DFT results

Compound	Symmetry	System	lab value	Method	Remark	Result
BaCaF$_{2}$Cl$_{2}$	R3m, #160	-	-	PBE+D3	doubtful	directionally averaged hole effective mass (harmonic mean) 8.001 m_0
orthorhombic MgGeN$_{2}$	-	+1% axial strain in the [010] direction	-	DFT-PBE	-	directionally averaged hole effective mass (harmonic mean) 0.566 m_0
GaN	-	ε$_{biax}$ = +1.5% in the (0001) plane, all other strains zero	unstrained GaN (wurtzite, P63mc): hole mass = 0.8 m_e	r2SCAN+D3(BJ)-ATM	-	directionally averaged hole effective mass (harmonic mean) 0.420 m_0; E(ε) − E(0) 7.703 meV atom⁻¹; avg. in-plane stress (+ = tension) 7.041 GPa
SnGeSeTe	Pm, #6	+1.8% [100]/[010] shear strain	-	DFT (LDA)	doubtful: the gap is so narrow that the bands may be inverted	directionally averaged hole effective mass (harmonic mean) 0.258 m_0
CsSrBr$_{3}$	Pnma, #62	+2% (001) biaxial strain	-	DFT-PBE	doubtful	directionally averaged hole effective mass (harmonic mean) 4.180 m_0
Al6P5As	P3m1	at 3 GPa	-	PBEsol+D3	-	directionally averaged hole effective mass (harmonic mean) 0.385 m_0
Sc$_{5}$InN$_{6}$	Cmmm, #65	-	-	DFT (LDA)	doubtful: the gap is so narrow that the bands may be inverted	directionally averaged hole effective mass (harmonic mean) 0.326 m_0
Hf$_{2}$ZrSiO$_{8}$	Pmm2, #25	keeping the Hf$_{2}$ZrTiO$_{8}$ lattice	-	DFT-PBE	doubtful	directionally averaged hole effective mass (harmonic mean) 2.352 m_0
MnZrO3	R3c	-	-	DFT (r2SCAN)	doubtful	directionally averaged hole effective mass (harmonic mean) 6.050 m_0
SnGe$_{2}$Si$_{3}$N$_{8}$	C2, #5	-	-	rSCAN	doubtful	directionally averaged hole effective mass (harmonic mean) 1.372 m_0
Sc$_{2}$GeSb$_{2}$Se$_{7}$	P-3m1, #164	-	-	DFT (LDA)	doubtful: the gap is so narrow that the bands may be inverted	directionally averaged hole effective mass (harmonic mean) 0.607 m_0
Sr$_{2}$SO$_{5}$	C2/m, #12	-	-	DFT (r2SCAN)	doubtful	directionally averaged hole effective mass (harmonic mean) 2.234 m_0
Ta2O5	Pmm2	-	-	DFT (r2SCAN)	-	directionally averaged hole effective mass (harmonic mean) 1.812 m_0
KNaBi$_{2}$Hf$_{4}$O$_{12}$	Pmm2, #25	ε$_{biax}$ = +1% in the (100) plane, all other strains zero	-	DFT-PBEsol	-	directionally averaged hole effective mass (harmonic mean) 1.797 m_0; avg. in-plane stress (+ = tension) 3.286 GPa
WO$_{3}$	Cmcm, #63	-2% axial strain in the [100] direction	-	DFT (r2SCAN)	doubtful	directionally averaged hole effective mass (harmonic mean) 1.575 m_0
K$_{4}$CuAgP$_{2}$	C2/m, #12	-	-	DFT-PBEsol	-	directionally averaged hole effective mass (harmonic mean) 1.857 m_0
InAlP$_{2}$	P-4m2, #115	-2% axial strain in the [001] direction	-	GLLB-SC	-	directionally averaged hole effective mass (harmonic mean) 0.305 m_0
h-BN	-	+1% axial strain in the [0001] direction	-	non-SCC DFTB+LJ (tight binding)	doubtful	directionally averaged hole effective mass (harmonic mean) 0.939 m_0
calcite-type ScBO$_{3}$	-	+2% (11-20) biaxial strain	-	DFT-PBE	-	directionally averaged hole effective mass (harmonic mean) 1.624 m_0; E(ε) − E(0) 6.480 meV atom⁻¹; avg. in-plane stress (+ = tension) 5.237 GPa
Cd2ZnTe3	Cm	-1% uniaxial strain along [001]	-	BLYP+D3	-	directionally averaged hole effective mass (harmonic mean) 0.156 m_0; E(ε) − E(0) 0.369 meV atom⁻¹; longitudinal stress in uniaxial tension (+) or compression (−) -0.350 GPa
Ga$_{2}$O$_{3}$	P3$_{1}$21, #152	-	-	PW91	-	directionally averaged hole effective mass (harmonic mean) 3.156 m_0
ScTaO$_{4}$	Pmn2$_{1}$, #31	-	-	DFT-PBEsol	doubtful	directionally averaged hole effective mass (harmonic mean) 4.076 m_0
InGaAl2Se6	R3	-	-	DFT-PBEsol	doubtful: the gap is so narrow that the bands may be inverted	directionally averaged hole effective mass (harmonic mean) 0.481 m_0
orthorhombic MgSiN$_{2}$	Pna2$_{1}$, #33	+0.8% (001) biaxial strain	-	mBJ	-	directionally averaged hole effective mass (harmonic mean) 1.661 m_0
rock-salt SrTe	-	+0.8% (001) biaxial strain	-	DFT-PBE	-	directionally averaged hole effective mass (harmonic mean) 0.350 m_0; E(ε) − E(0) 1.828 meV atom⁻¹; avg. in-plane stress (+ = tension) 0.657 GPa
Hf$_{2}$ZrTiO$_{8}$	C222, #21	+1.5% (001) biaxial strain	-	DFT (r2SCAN)	doubtful	directionally averaged hole effective mass (harmonic mean) 2.399 m_0
CdZn$_{5}$O$_{6}$	Pmm2, #25	+2.4% (001) biaxial strain	-	DFT-PBEsol	-	directionally averaged hole effective mass (harmonic mean) 0.233 m_0
HfSn3O8	C222	-	-	DFT-PBEsol	doubtful	directionally averaged hole effective mass (harmonic mean) 3.058 m_0
Ta$_{2}$SbVO$_{10}$	Pm, #6	-	-	DFT-PBE	-	directionally averaged hole effective mass (harmonic mean) 1.802 m_0
InLiH2F2	R3m	at 4 GPa	-	DFT-PBEsol	-	directionally averaged hole effective mass (harmonic mean) 0.744 m_0
YLuSe2F2	R-3m	+1.6% biaxial strain in the (0001) plane	-	r2SCAN+D3(BJ)	-	directionally averaged hole effective mass (harmonic mean) 0.445 m_0
GeSi$_{3}$O$_{8}$	P-4m2, #115	-	-	revPBE+D3	doubtful	directionally averaged hole effective mass (harmonic mean) 1.764 m_0